Formula	Space group	System	Theory	Remark	Ionization potential (IP) [eV]
LaSeCl	No. 62	(001) facet, Se-terminated, with La beneath, from the bulk band edges	DFT-HSE06	-	5.66
Hf3O3N2	No. 63	(100) facet, Hf3O3N2-terminated, with Hf3O3N2 beneath, from the bulk band edges	DFT-r2SCAN	-	5.52
In3AlSb4	No. 121	(101) facet, terminated by half a plane of In, with Sb beneath, from the bulk band edges	r²SCAN+rVV10	-	4.67
hexagonal potassium hexafluoromanganate	-	(11-20) facet, terminated by 2 F, with K2MnF2 beneath, from the bulk band edges	DFT-HSE06	-	10.27
LiLa2HO3	No. 71	(011) facet, O-terminated, with La beneath, from the bulk band edges	DFT-r2SCAN	-	4.33
ilmenite-type MgSnO3	R-3	(0001) surface, ending in Mg over 3 O, from the bulk band edges	DFT-HSE06	-	6.95
Ag2MgGeS4	No. 31	(010) facet, Ag2S2-terminated, with GeS beneath, from the bulk band edges	DFT-r2SCAN	-	5.76
Cu2InGaTe4	No. 82	(101) facet, Cu-terminated, with Te and Cu beneath, from the bulk band edges	r²SCAN+rVV10	-	4.80
magnesium selenide	No. 160	(11-20) facet, MgSe-terminated, with MgSe beneath, from the bulk band edges	r²SCAN+rVV10	-	6.60
CsTiF4	No. 129	(100) facet, terminated by half a plane of CsF, with F beneath, from the bulk band edges	DFT-HSE06	-	4.34
lisiguangite (BiCuPtS3)	-	(010) facet, BiCuPtS3-terminated, with BiCuPtS3 beneath, from the bulk band edges	DFT-r2SCAN	-	5.25
Tm6ReO12	No. 148	(14-50) facet, terminated by 2 O, with Tm6ReO8 beneath, from the bulk band edges	DFT-r2SCAN	4f levels left out	3.97